Computed values

| Formula | System | Theory | Remark | ⁷¹Ga quadrupolar coupling constant C_Q [MHz] |
|---|---|---|---|---|
| amorphous InGaZnO4 (cooled at 270 K/ps) | Ga atom (bonded to 4 O; 3.57 Å from the defect) at an O vacancy holding one H (charge +1; as H on metal; the missing O was bonded to 2 In and 2 Zn; nearest metals Zn at 2.0 Å, Zn at 2.0 Å, In at 2.1 Å, Zn at 3.2 Å and Ga at 3.3 Å) | LAK on r2SCAN geometries | such values missed their lab check; a learned potential made the glass; includes a lasting rearrangement of the glass | 12.0 |